DFT results

Formula, Symmetry, Case, Method, Remark, Result
cubic BAs, -, "silicon-on-arsenic substitution (Si_As), defect charge of -1", DFT-r2SCAN, such values missed their lab check, As 3d binding-energy shift from the defect-free crystal in the initial-state approximation (average of 12 atoms 3.4 Å from the defect center) -0.45 eV
"hydroxylated β-Ga₂O₃(010) surface (5.8 terminal OH nm⁻², 5.8 bridging OH nm⁻²)", -, "reaction O-H* + MgCp2 → O-Mg(C5H5)* + CpH (first ligand exchange), surface supercell of 1.37 nm²", r²SCAN+rVV10, -, Bader charge of the reacting H atom at the transition state 0.45 e; Bader charge of the reacting Mg atom at the transition state 1.75 e
Cu, Fm3̄m, "(11 1̄ 1) face, miscut from (100), without reconstruction", r²SCAN+rVV10 on rescaled PBEsol geometries, not checked against measurements, surface energy σ 2.06 J/m^2
4H-SiC, -, "interstitial boron (Bᵢ), total spin moment of 0 μB in the +3 charge state and 1 μB in the +2 charge state, with a metastable structure in the +3 charge state", HISS, -, ΔQ (+3/+2) 0.84 amu^½ Å; maximum ionic displacement between the +3 and +2 charge states 0.13 Å
amorphous TiO2 with 4.1 OH per nm², -, "reaction [C6H5N]H* + Ru(EtCp)2 → [C6H5N]Ru(EtCp)* + EtCpH (Ru(EtCp)2 = bis(ethylcyclopentadienyl)ruthenium) at a full inhibitor layer of aniline (bound by aniline + OH* → C6H6N* + H2O; 2.7 per nm²), 1.46 nm² cell", r²SCAN+rVV10, an unconfirmed saddle; one patch of a glass that a learned potential made, Bader charge of the reacting N atom at the transition state -1.26 e; Bader charge of the reacting H atom at the transition state 0.29 e; Bader charge of the reacting Ru atom at the transition state 0.82 e; Bader charge of the reacting C atom at the transition state -0.17 e
AuY, Cmcm, r2SCAN-optimized geometry with lattice parameters a < c < b, DFT-HSE06, -, average Fermi velocity 5.12 ×10⁵ m/s
"amorphous SiOC (9 at.% C, no H, modeled as Si₄₂C₁₀O₆₄)", -, "reaction Si-O + HCl → Si-Cl + H-O of one molecule with one Si-O bond, bond with the minimum transition-state energy among those sampled", r²SCAN+rVV10, "barely checked against measurements; the glass is a bond-switching model; probably about 0.2 eV too low, to judge by coupled cluster on molecules", E_a (from the molecule's lowest state next to the bond) 0.66 eV
RhCl₂* → RhCl* + Cl* on Rh(211) precovered with 3.7 Cl/nm², -, A = 1.07 nm², harmonic transition-state theory on rev-vdW-DF2, this method missed its lab check on clean surfaces' barriers, "log10(k_1/s⁻¹), forward step, T = 200 °C 9.2; log10(k_1/s⁻¹), forward step, T = 300 °C 9.8; log10(k_1/s⁻¹), forward step, T = 400 °C 10.2; log10 k_b (s⁻¹ per site, unit coverages) at 300 °C 10.2"
alpha-Al2O3, R-3c, "interstitial H next to interstitial O, in its lowest form at each charge", DFT-r2SCAN, not checked against measurements, "lowest eigenvalue of the elastic dipole tensor in charge state -1, with the Fermi level at the VBM (positive for lattice expansion) 10.7 eV; intermediate principal value of the elastic dipole tensor (positive = expansive) for charge state -1, Fermi level at the VBM 17.7 eV; elastic dipole tensor, max. principal value (q = -1, E_F at VBM, > 0 for expansion) 33.4 eV"
gas-phase reaction Rh(EtCp)(chd) → Rh(EtCp) + chd, -, "chd: 1,3-cyclohexadiene", a collision-limit estimate on CCSD(T)//PBE0-D3(BJ), not checked against measurements, log10 of an upper bound on the high-pressure rate constant in s⁻¹ at 200 °C -18.9; log10 of an upper bound on the high-pressure rate constant in s⁻¹ at 300 °C -11.8; log10 of an upper bound on the high-pressure rate constant in s⁻¹ at 400 °C -6.9
non-crystalline In–Ga–Zn oxide with [In]:[Ga]:[Zn] = 1:3:2, -, "In atom (with a share of the trapped electrons; neighbours O at 2.12, 2.15, 2.20 and 2.25 Å; nearest metal Ga at 2.64 Å; 2.21 Å from the defect) at an O vacancy (charge 0; the missing O was bonded to 3 In and 1 Ga; nearest metals Ga at 1.7 Å, In at 2.2 Å, In at 2.5 Å, In at 2.6 Å and Zn at 3.1 Å)", LAK ΔSCF on r²SCAN geometries, not checked against measurements; a learned potential made the glass, ΔBE(In 3d) relative to the In mean in the defect-free film -0.44 eV
2H-phase MoS₂ (P63/mmc) with 2% V-for-Mo substitution (dopant concentration 3.7×10²⁰ cm⁻³), -, "bulk layered structure, periodically repeated neutral impurities, r2SCAN+rVV10 lattice of the pure host, spin-orbit coupling not included", TASK on r²SCAN+rVV10 geometries, the same calculation in HSE06 missed its lab check; the band edge that is followed isn't the host's outermost in this method, calculated energy gap change of the dopant-free host with an equal number of holes in a homogeneous neutralizing background 0.003 eV